Simulation summary

PBE predicts that SnMn5Pr (Pnma) has a lattice parameter a of 8.411 angstrom, a unit-cell edge length b of 5.087 angstrom and a c lattice constant of 10.77 angstrom. PET-OMat-S (machine-learned potential) gives ScInCu2O4 (P-3m1) (ε_biax = +0.75% in the (11-20) plane) a ΔE vs. the undeformed cell of 1.302 meV atom⁻¹ and an avg. in-plane stress (+ = tension) of 2.040 GPa. LDA predicts that Pb6SeTe5 (P2/m) (remark: doubtful: it includes the strain energy of another functional's geometry) has a formation energy from the elements of -0.4 eV atom⁻¹. r2SCAN+rVV10 gives CuIrNi (I4mm) (at p = 3 GPa) a near-Fermi-level density of states (DOS, window half-width ≈ 0.2 eV) of 1.224 states/eV per atom and a Fermi velocity averaged over the Fermi surface of 2.759 10⁵ m/s. PET-OMat-S (machine-learned potential) gives SnBi (Fm-3m) a V/N of 32 Å³ per atom. SevenNet-l3i5 (machine-learned potential) predicts that ReNbP (Pnma) has a V/N of 15 Å³ per atom. MACE-MPA-0 (machine-learned potential) gives Cu2NiCo2 (Imm2) (ε_biax = -0.5% in the (010) plane) a V/N of 11 Å³ per atom. PBE+D3 gives BaO6BrCl (Cc) (ε_biax = +1.6% in the (010) plane) (remark: doubtful) an electron effective mass of 1.75 m_0.